Computed values

| Formula | Symmetry | Method | Remark | Result |
|---|---|---|---|---|
| As3 La1 Mg3 | P6₃/mmc, no. 194 | r²SCAN+rVV10 | - | shortest Mg–As distance 2.52 Å; shortest La–As distance 3.09 Å |
| Ca3 O4 Zn1 | Cmmm, no. 65 | DFT (r2SCAN) | - | mean Bader atomic volume of calcium 11.1 Å3; mean Bader atomic volume of zinc 10.6 Å3; mean Bader atomic volume of oxygen 14.4 Å3 |
| Ca3 N1 Zn1 | Pm-3m, no. 221 | DFT (r2SCAN) | - | net spin moment 0.00 μB per atom |
| La3In | I4/mmm | DFT (r2SCAN) | - | imaginary part of the interband dielectric function at 0.5 eV 69; imaginary part of the interband dielectric function at 0.75 eV 52; imaginary part of the interband dielectric function at 1 eV 44; imaginary part of the interband dielectric function at 1.25 eV 40; imaginary part of the interband dielectric function at 1.5 eV 40; imaginary part of the interband dielectric function at 2 eV 22 |
| Hf1 Pt2 Sr1 | P4/mmm, no. 123 | DFT (r2SCAN) | metallic, and in good metals electrons carry most of the heat | K/G 2.48; P-wave velocity VP 3.50 km s⁻¹; transverse speed of sound 1.79 km s⁻¹; average sound velocity 2.01 km s⁻¹; θD 215 K; minimum lattice contribution to the thermal conductivity 0.51 W m-1 K-1 |
| Bi2 La1 Nb1 Rh2 | Pmn2₁, no. 31 | r²SCAN shifted to the HSE06 gap | - | theoretical offset of the absorption onset above the band gap 0.25 eV; energy at which direct absorption first reaches 10 per micrometre 1.66 eV; direct optical absorption coefficient α at λ = 589 nm 48 per μm; photovoltaic efficiency limit of a 0.5 μm film from direct optical transitions 25.4 % |
| Ag1 Ca1 Mg11 | C2/m, no. 12 | DFT (r2SCAN) | - | 44 component of the elastic stiffness tensor in Voigt notation 34.1 GPa; 55 component of the elastic stiffness tensor in Voigt notation 23.3 GPa; 66 component of the elastic stiffness tensor in Voigt notation 20.0 GPa; 15 component of the elastic stiffness tensor in Voigt notation 1.4 GPa; 25 component of the elastic stiffness tensor in Voigt notation -3.5 GPa; 35 component of the elastic stiffness tensor in Voigt notation -0.4 GPa |
| Hf3 Pt4 Sc1 | Pm, no. 6 | DFT (r2SCAN) | - | mean interband ε″ (800–2500 nm) 31 |
| Ag1 Al5 Te8 | F-43m, no. 216 | r²SCAN+rVV10 | - | energy above the convex hull 68 meV/atom; E_coh 3.42 eV per atom; D_calc 5.37 g/cm³; formation energy per atom including spin-orbit coupling -0.414 eV per atom |
| Pd1 S1 Se1 | P2₁2₁2₁, no. 19 | r²SCAN+rVV10 | - | Pd 4d electron count per atom (filled states) 8.9; DOS-weighted average of E − E_VBM over occupied Pd 4d states -3.45 eV; Se 4p electron count per atom (filled states) 4.1; DOS-weighted average of E − E_VBM over occupied Se 4p states -4.51 eV; S 3p electron count per atom (filled states) 4.3; DOS-weighted average of E − E_VBM over occupied S 3p states -4.67 eV |
| C2 Ga1 Se1 Ti4 | P-6m2, no. 187 | DFT (r2SCAN) | - | main component Vzz of the EFG tensor at Se 6.61 ×10²¹ V/m²; selenium electric field gradient (EFG) asymmetry parameter 0.00 |
| C1 La1 N1 Rh1 | P4/nmm, no. 129 | DFT (r2SCAN) | - | atomic volume 13.6 Å³/atom |